DFT results

According to DFT-PBEsol, hexagonal Si$_{3}$Sb$_{4}$ [P6$_{3}$, hexagonal] has an atomic volume of 31 Å³ per atom.

At the DFT-PBE level, monoclinic titanium orthosilicate [P2, monoclinic] (remark: doubtful) shows a directionally averaged hole effective mass (harmonic mean) of 2.342 m_e.

At the r2SCAN+rVV10 level, orthorhombic As$_{2}$FeAlO$_{6}$ [Pmm2, orthorhombic] shows a magnetic moment per atom of 0.5 μ_B/atom.

At the DFT-r2SCAN level, orthorhombic MgMnSnO$_{4}$ [Imma, orthorhombic] shows a magnetic moment per atom of 0.0 μ_B/atom.

According to DFT (LDA), hexagonal barium dicarbide [P6/mmm, hexagonal] has a formation energy per atom of 1.2 eV/atom. As measured, BaC2 (I4/mmm) has a formation enthalpy of -74.9 kJ/mol (298.15 K).

According to GFN1-xTB (tight binding), trigonal ZrSi$_{3}$C$_{4}$ [P3m1, trigonal] (remark: doubtful) has a CBM effective mass of 2.29 m_e.

At the DFT-PBEsol level, tetragonal ordered Hf$_{0.75}$Zr$_{0.25}$O$_{2}$ [I$\bar{4}$2m, tetragonal] (remark: doubtful) shows a directionally averaged hole effective mass (harmonic mean) of 1.284 m_e.

At the CHGNet 0.3.0 (machine-learned potential) level, trigonal CdMgSSe [P3m1, trigonal] shows an atomic volume of 27 Å³ per atom.

At the DFT-PBEsol level, Heusler Co$_{2}$NiGe [Fm$\bar{3}$m, cubic] shows a magnetic moment per atom of 0.6 μ_B/atom.

At the LAK level, LaTiO3 [P3m1] (remark: doubtful: it includes the strain energy of another functional's geometry) shows a formation energy per atom of -3.2 eV/atom.

At the DFT-PBE level, InAlO3 [P63/mmc] (on the lattice of InGaO3) (remark: without LO-TO splitting) shows a top zone-centre optical mode of 674 cm⁻¹.

At the GW (G₀W₀@PBEsol) level, hexagonal Na$_{2}$Be$_{3}$S$_{4}$ [P$\bar{6}$m2, hexagonal] ((0001) in-plane biaxial strain of +2.4%) shows a calculated E$_{g}$ of 4.2 eV.